At the DFT (LDA) level, triclinic Y6As2PS3 (P-1) shows a density of states within about 0.4 eV of the Fermi level of 0.324 states/eV per atom.
According to WC, V_Al (q = 0) (site 1 of 6) in orthorhombic Ru3NiAl6 (Amm2) (30 atoms per supercell) (remark: doubtful: the average over energy may be far from the value at the Fermi level itself, and can even change the other way) has a density of states within about 0.4 eV of the Fermi level of 0.368 states/eV per atom.
According to DFT-r2SCAN, C substituting for P (site 1 of 3) in Ta5NbAs3P3 (P3m1) (1 in 9) has a density of states within about 0.4 eV of the Fermi level of 0.241 states/eV per atom.
At the DFT-PBEsol level, V_In (q = 0) in tetragonal Pt5InGe (P4/mmm) (28 atoms per supercell) shows a density of states within about 0.4 eV of the Fermi level of 0.685 states/eV per atom.
At the N12 level, tetragonal HfTiIr2Co2Zn2 (P-4m2) shows a density of states within about 0.4 eV of the Fermi level of 0.393 states/eV per atom.
According to DFT-PBEsol, Y3Pt2Ni (P4/mmm) has a density of states within about 0.4 eV of the Fermi level of 0.592 states/eV per atom, a shear modulus (Hill average) of 41.46 GPa, a Young's modulus (Hill average) of 110.7 GPa, an elastic constant C11 of 168.7 GPa, an elastic constant C12 of 83.42 GPa and an elastic constant C13 of 82.15 GPa.
At the DFT-r2SCAN level, Te_Sb (next to 1 Al and 3 In) in trigonal InAl5P4Sb2 (P3m1) (1/6 substitution) shows a density of states within about 0.4 eV of the Fermi level of 0.179 states/eV per atom.
At the r²SCAN+SOC level, Ca_La in tetragonal MgLaPd2Ga (I-4m2) (1/5 substitution) shows a density of states within about 0.4 eV of the Fermi level of 0.521 states/eV per atom.
At the rev-vdW-DF2 level, tetragonal ZrIr2Cu (P4/mmm) shows a density of states within about 0.4 eV of the Fermi level of 0.707 states/eV per atom.
According to DFT-r2SCAN, Au9CuAg2 (Cmmm) has a density of states within about 0.4 eV of the Fermi level of 0.259 states/eV per atom, a shear modulus (Hill average) of 21.82 GPa, a Young's modulus (Hill average) of 62.30 GPa, a highest zone-centre vibration of the computed cell of 163.3 cm⁻¹, an energy of mixing from Au3Cu and Au3Ag in the P4/mmm structure of 17.45 meV/atom and a Poisson's ratio (Hill average) of 0.427.
At the DFT-r2SCAN level, Cd_Au in tetragonal Sc3NiAu2 (P4/mmm) (1/8 substitution) shows a density of states within about 0.4 eV of the Fermi level of 0.702 states/eV per atom.
At the SOGGA level, V_N (q = 0) (site 2 of 3) in monoclinic Zr7CN6 (C2/m) (42 atoms per supercell) shows a density of states within about 0.4 eV of the Fermi level of 0.318 states/eV per atom.